Calculated properties

The band of the antisymmetric C-H stretch of CH3 bonded to N (mixed with the symmetric C-H stretch of CH3 bonded to C; 2 modes per cell) at the reacting site before the step O-Hf(NEtMe)(OH)2* + H2O → O-Hf(OH)3* + HNEtMe (earlier: Hf(NEtMe)4 binds at O-H and loses NEtMe as HNEtMe, then H2O replaces the grafted group's NEtMe with OH, releasing HNEtMe (twice)) on α-cristobalite SiO2(101) with 4.9 single silanols per nm² (1.6 nm² cell) was studied in PBEsol, where its avg. bond length (stretching bonds) equals 1.108 Å.